First-principles data

Ag4Al5 in P-1, (100) surface, 4.0 Å film / hybrid DFT (HSE06) / calculated E_gap: 0.00 eV
Sc8MnFeCu6 in Fmmm / PET-OMat-S (machine-learned potential) / aggregate shear-wave velocity VS: 2.560 km/s / Debye temperature ΘD from the average sound velocity: 332.1 K
BeCdGe₂As₄ in I4̄, No. 82, Sb on the Ge site (Sb_Ge) (site 1 of 2), on 1 of 10 sublattice sites / DFT (r2SCAN) (remark: doubtful: the moment doesn't fit the electron count, so bands are partly filled on this k-mesh) / net magnetic moment of the simulation cell (spin only): 0.630 Bohr magnetons / largest atomic spin magnetic moment: 0.054 Bohr magnetons
MgZn₂S₃(010) surface in Imm2, No. 44, 17.4 Å thick film / hybrid DFT (HSE06) / mean nearest-neighbor separation: 2.337 angstrom / vertical distance between the film's topmost and bottommost nuclei: 15.86 angstrom / minimum interatomic distance: 2.268 angstrom
CaCuF₅ in P1̄, No. 2 / hybrid DFT (HSE06) (remark: not the ground state; doubtful) / largest atomic spin magnetic moment: 1.343 Bohr magnetons
double perovskite NaLa₂IrO₆, neutral O vacancy (V_O) (site 3 of 3), 40 atoms per supercell / hybrid DFT (HSE06) / calculated widest DOS gap near the Fermi level EF: 1.705 eV / calculated occupied-unoccupied gap: 0.631 eV / net magnetic moment of the simulation cell (spin only): 6 Bohr magnetons / largest atomic spin magnetic moment: 1.048 Bohr magnetons
Hf₂ZnN(112̄0) surface in R3̄m, No. 166, 9.6 Å thick film / hybrid DFT (HSE06) / N(E) within ~0.2 eV of EF: 0.368 states/eV per atom
CrRu₃(0001) surface in P6₃/mmc, No. 194, 4.2 Å thick film / PBEsol+DMFT / calculated E_gap: 0.00 eV
PtAg2Cu3 in Pmmm, (110) surface, 6.6 Å film / DFT (r2SCAN) / mean nearest-neighbor separation: 2.572 angstrom / vertical distance between the film's topmost and bottommost nuclei: 4.740 angstrom / minimum interatomic distance: 2.478 angstrom
LaZnAl in Pnma, No. 62 / vdW-DF3-opt1 (remark: doubtful: it includes the strain energy of another functional's geometry) / formation energy: -0.45 eV/atom
Ti₆Rh₇Al₁₆ in Fm3̄m, No. 225, neutral Rh-on-Ti antisite defect (Rh_Ti), 29-atom host supercell, chemical potentials taken from the elemental phases / PET-OMat-S (machine-learned potential) / formation enthalpy: -0.04 eV
ordered Cd₀.₂₅Hg₀.₂₅Zn₀.₅S in I4̄, No. 82 / DFT (r2SCAN) / a-axis lattice constant: 5.675 angstrom / c: 11.13 angstrom
Mg3Zn4Se7 in R3m, Bi substituting for Se (site 7 of 7), 1 in 21 / optB88-vdW / net magnetic moment of the simulation cell (spin only): 1 Bohr magnetons / largest atomic spin magnetic moment: 0.557 Bohr magnetons
TiMoNi2Al4 in Pmm2 / r2SCAN+rVV10 / N(E) within ~0.4 eV of EF: 0.623 states/eV per atom
stishovite (SiO2) in P42/mnm, As substituting for Si, 1 in 8 / DFT-PBEsol / calculated occupied-unoccupied gap: 0.000 eV
Sc2Hf2Zr in R-3m, (0001) surface, 13.0 Å film / DFT (r2SCAN) / surface energy: 2.12 J/m²
Ti₅Cu₃ in P4/mmm, No. 123, neutral Ti-on-Cu antisite defect (Ti_Cu) (site 2 of 2), 32 atoms per supercell / DFT (LDA) / N(E) within ~0.4 eV of EF: 1.005 states/eV per atom
Ti₄SiC₂As in P6̄m2, No. 187, neutral Si vacancy (V_Si), 32-atom host supercell, chemical potentials taken from the elemental phases / PET-OMat-S (machine-learned potential) / formation enthalpy: 1.97 eV
TaNb2Al in P4/mmm / PET-MAD-S 1.6 (machine-learned potential) / volume per atom: 17.5 Å³/atom
zircon-type scandium orthovanadate, Re on the Sc site (Re_Sc), on 1 of 6 sublattice sites / DFT-PBEsol (remark: doubtful) / energy of substitution: 8.32 eV
Pd₁₄CuBi in Amm2, No. 38, neutral Pd vacancy (V_Pd) (site 5 of 7), 32 atoms per supercell / DFT (r2SCAN) / N(E) within ~0.4 eV of EF: 1.269 states/eV per atom
FrK2As in Fm-3m / mBEEF (remark: doubtful: it includes the strain energy of another functional's geometry) / formation energy: -0.32 eV/atom
ordered Mg₀.₅Zn₀.₅Te(001) surface in Pnma, No. 62, 11.5 Å thick film / HLE16 / EA: 3.56 eV
Ta2W3MoN6 in P3m1, neutral Ta-on-Mo antisite, 48-atom cell / r2SCAN+SOC / N(E) within ~0.4 eV of EF: 0.533 states/eV per atom